* CuAuCdGeS3Te [P1], at 4 GPa: r2SCAN lowest optical-branch frequency at the BZ center (negative for an imaginary mode) 38.34 cm-1